First-principles data

crystal	symmetry	system	theory	remark	result
L12 TiPt3	Pm-3m	Mn at the Pt position, 1 out of 24	r2SCAN	doubtful	total spin magnetic moment of the cell 2.234 μB
Ga7AlAs7Sb	R3m	neutral missing Ga atom (site 4 of 7), periodic cell with 48 atoms	r2SCAN	doubtful	total spin magnetic moment of the cell 0.250 μB; largest on-site spin moment 0.049 μB
ZrGeSiN4	I2_12_12_1	neutral missing N atom (4-fold site), periodic cell with 28 atoms	r2SCAN	-	total spin magnetic moment of the cell 1 μB; largest on-site spin moment 0.074 μB
Cu2MnSbS4	I-42m	neutral missing Sb atom, periodic cell with 32 atoms	HISS	-	total spin magnetic moment of the cell 14.69 μB; largest on-site spin moment 4.395 μB
CdI2-type hafnium diselenide	-	Ru at the Hf position, Ru doping level: 25%	mTASK	-	total spin magnetic moment of the cell 2 μB; largest on-site spin moment 1.349 μB
barium tungstate	C2/c	Sn at the W position, 1 out of 4	PBEsol	-	total spin magnetic moment of the cell 2 μB; largest on-site spin moment 0.516 μB
BeZn4S5	I-4m2	In at the Zn position (site 2 of 2), 1 out of 20	LDA	doubtful: the moment doesn't fit the electron count, so bands are partly filled on this k-mesh	total spin magnetic moment of the cell 0.787 μB; largest on-site spin moment 0.150 μB
3R-ScCuO2	-	Sr at the Sc position, 1 out of 7	r2SCAN	-	total spin magnetic moment of the cell 1 μB; largest on-site spin moment 0.136 μB
barium zirconate	R-3c	Ta at the Zr position, 1 out of 6	PBEsol	doubtful	total spin magnetic moment of the cell 0.218 μB; largest on-site spin moment 0.048 μB
Cs2NiAs2	C2/c	Se substituting for As, 1 in 12	HLE17	-	total spin magnetic moment of the cell 1.002 μB; largest on-site spin moment 0.333 μB
Rb3CrH6	Fm-3m	neutral Cr vacancy, 40-atom cell	optB86b-vdW+SOC	-	total spin magnetic moment of the cell 8.001 μB; largest on-site spin moment 2.741 μB; highest atom-resolved orbital moment mL in absolute value 0.014 μB
α-rhombohedral boron	-	substitutional Be impurity (6-fold site), 1 out of 48	LDA	doubtful: the moment doesn't fit the electron count, so bands are partly filled on this k-mesh	total spin magnetic moment of the cell 0.884 μB; largest on-site spin moment 0.090 μB
trirutile Ta2VO6	-	Mg at the Ta position, 1 out of 8	mTASK	not the ground state	total spin magnetic moment of the cell 9 μB; largest on-site spin moment 2.339 μB
Fr2LiAlF6	P-3m1	Ba at the Fr position, 1 out of 6	LDA	doubtful	total spin magnetic moment of the cell 0.406 μB; largest on-site spin moment 0.019 μB
Mg3Cd3S4Te2	Cm	neutral native Mg interstitial, periodic cell with 36 atoms	r2SCAN+D3(BJ)	-	total spin magnetic moment of the cell 0.000 μB; largest on-site spin moment 0.000 μB
Ga7P6Sb	R3m	neutral missing P atom (site 4 of 6), periodic cell with 42 atoms	SOGGA11	doubtful	total spin magnetic moment of the cell 0.244 μB; largest on-site spin moment 0.024 μB
nickel aluminate spinel	-	As at the Al position, As doping level: 6.25%	HSE06	-	total spin magnetic moment of the cell 16 μB; largest on-site spin moment 1.730 μB
In2B5N7	Cm	Cd at the In position (site 2 of 2), Cd doping level: 16.7%	AM05	doubtful	total spin magnetic moment of the cell 0.000 μB; largest on-site spin moment 0.000 μB
RbCuO2	C2/c	Ba substituting for Rb, 1 in 8	r2SCAN+D3(BJ)-ATM	-	total spin magnetic moment of the cell 1 μB; largest on-site spin moment 0.285 μB
ilmenite NiTiO3	R-3	Bi substituting for Ti, 25% Bi	r2SCAN	not the ground state	total spin magnetic moment of the cell 7 μB; largest on-site spin moment 1.634 μB
nickel germanate	Fd-3m	Zn at the Ge position, 1 out of 4	PBEsol	-	total spin magnetic moment of the cell 14 μB; largest on-site spin moment 1.469 μB
Ga6AlN7	Cm	neutral missing Ga atom (site 3 of 6), periodic cell with 28 atoms	r2SCAN+rVV10	-	total spin magnetic moment of the cell 3 μB; largest on-site spin moment 0.588 μB
AsSeCl	-	neutral missing Cl atom in a sheet, periodic cell with 36 atoms	HSEsol	doubtful	total spin magnetic moment of the cell 1 μB
nickel dicyanamide	P4_2/mnm	Sb at the Ni position, 1 out of 4	N12	-	total spin magnetic moment of the cell 5 μB; largest on-site spin moment 1.454 μB
orthorhombic Cu2MnGeS4	-	neutral missing S atom (site 3 of 3), periodic cell with 32 atoms	r2SCAN+rVV10	-	total spin magnetic moment of the cell 20 μB; largest on-site spin moment 4.349 μB
Mg3Pb4S3Se4	Cm	Sb at the Se position (site 4 of 4), 1 out of 12	LDA	doubtful: the moment doesn't fit the electron count, so bands are partly filled on this k-mesh	total spin magnetic moment of the cell 0.538 μB; largest on-site spin moment 0.197 μB
Zr3SnO8	P-43m	Bi at the Sn position, 1 out of 4	r2SCAN+rVV10	-	total spin magnetic moment of the cell 1 μB; largest on-site spin moment 0.155 μB
In3Ga5Se4S4	P1	P at the S position (site 2 of 4), 1 out of 8	rVV10	doubtful: the moment doesn't fit the electron count, so bands are partly filled on this k-mesh	total spin magnetic moment of the cell 0.555 μB; largest on-site spin moment 0.079 μB
Pd3NiS4	P4_2/m	neutral missing Ni atom, periodic cell with 32 atoms	r2SCAN	doubtful	total spin magnetic moment of the cell 0.370 μB; largest on-site spin moment 0.043 μB
chalcopyrite CuGaS2	I-42d	Zr substituting for Cu, 1 in 8	r2SCAN	doubtful: the moment doesn't fit the electron count, so bands are partly filled on this k-mesh	total spin magnetic moment of the cell 1.667 μB; largest on-site spin moment 0.865 μB
V2Te9	C2/c	neutral F interstitial, 44-atom cell	LDA+U	doubtful: the moment doesn't fit the electron count, so bands are partly filled on this k-mesh	total spin magnetic moment of the cell 8.39 μB; largest on-site spin moment 1.811 μB
aluminium sulfide	C2/m	neutral antisite Al on the S sublattice (site 3 of 3), periodic cell with 60 atoms	r2SCAN	-	total spin magnetic moment of the cell 1 μB; largest on-site spin moment 0.164 μB